crystal; symmetry; method; plasma frequency [eV]; rms Fermi velocity [×10⁵ m/s]; lowest plasma frequency [eV]; highest plasma frequency [eV]; spin polarisation of current [%]
Tl3CeSb2S6; C2/m, no. 12; r2SCAN+rVV10; 0.27; 1.84; 0.21; 0.35; -43